First-principles data

compound	space group	system	functional	result
PdNi3Ge4	Pm	+3% uniaxial strain along [010]	optB88-vdW	density of states within about 0.2 eV of the Fermi energy 0.341 states/eV per atom
MoRu2Al	Fm-3m	at 9 GPa	revPBE	density of states within about 0.2 eV of the Fermi energy 0.912 states/eV per atom; average Fermi velocity 2.476 10⁵ m/s